Simulation summary

Compound & Symmetry & Theory & Electron effective mass [m0] \\
\hline
ScBiO2I2 & #99 & rVV10 & 0.26 \\
K2Au2ICl3 & Cm & r²SCAN & 0.49 \\